DFT results

tetragonal tristrontium aluminate in I4/mmm / r²SCAN / electronic contribution to the dielectric constant from r2SCAN 3.41